Simulation summary

indium(III) phosphide (InP), C(P)–v(P) complex, q = 0, point group C1
functional: RPBE at r2SCAN's lattice
average C–In bond length (3 bonds of the defect C, 64-site supercell, single k-point): 2.218 Å